DFT results

the reaction RuH2(PF3)4(g) + 4 O3(g) → Ru(s) + 4 POF3(g) + H2(g) + 4 O2(g); ωB97M-V with measured sublimation enthalpies (remark: this method missed its lab check); change in enthalpy on reaction, ΔH, at 298 K -17.21 eV
net ALD reaction Mo(CO)6(g) + 2/3 Si3H8(g) → MoSi2(s) + 8/3 H2(g) + 6 CO(g); ωB97M-V with measured sublimation enthalpies and rev-vdW-DF2's formation energy of the solid (remark: this method missed its lab check); change in enthalpy on reaction, ΔH, at 298 K 0.23 eV
the reaction 2 PtF6(g) + SiH2I2(g) → Pt2Si(s) + 6 F2(g) + H2(g) + I2(g); ωB97M-V with measured sublimation enthalpies and rev-vdW-DF2's formation energy of the solid (remark: this method missed its lab check); change in enthalpy on reaction, ΔH, at 298 K 10.53 eV
the reaction MoOCl4(g) + 1/2 CH3CH(CH3)OH(g) → Mo(s) + 3/2 CO(g) + 4 HCl(g); ωB97M-V with measured sublimation enthalpies (remark: this method missed its lab check); change in enthalpy on reaction, ΔH, at 298 K 1.04 eV
the reaction Ni(CH2CHCH2)Cp(g) + SiH2Cl2(g) → NiSi(s) + 8/5 CpH(g) + 1/5 H2(g) + 2 HCl(g); ωB97M(2) with measured sublimation enthalpies and rev-vdW-DF2's formation energy of the solid (remark: the same calculation in ωB97M-V missed its lab check); change in enthalpy on reaction, ΔH, at 298 K 1.46 eV
the reaction Ni(iPr-amd)2(g) + Si2H6(g) → NiSi2(s) + 2 CH3CH(CH3)NCCH2(g) + 2 CH3CN(g) + C2H2(g) + 7 H2(g), iPr-amd: N,N'-diisopropylacetamidinate; ωB97M-V with measured sublimation enthalpies and rev-vdW-DF2's formation energy of the solid (remark: this method missed its lab check); change in enthalpy on reaction, ΔH, at 298 K 6.00 eV
reaction Rh(Me-amd)(CO)2(g) + N2H4(g) → Rh(s) + 4 HCN(g) + 2 CO(g) + 9/2 H2(g), Me-amd: N,N'-dimethylacetamidinate; ωB97M-V with measured sublimation enthalpies (remark: this method missed its lab check); change in enthalpy on reaction, ΔH, at 298 K 4.61 eV
reaction Pt(acac)2(g) + 3 SiH2I2(g) → PtSi(s) + 2 CH3C(O)CHCCH2(g) + 2 SiI2(g) + H2(g) + 2 H2O(g) + 2 HI(g), acac: acetylacetonate; CCSD(T) with measured sublimation enthalpies and rev-vdW-DF2's formation energy of the solid; change in enthalpy on reaction, ΔH, at 298 K 4.24 eV